Simulation summary

| formula | space group | system | method | workfunction [eV] |
|---|---|---|---|---|
| CrZn₄ | I4/m, no. 87 | (110) face, 12.6 Å thin film | HSE12s | 3.9 |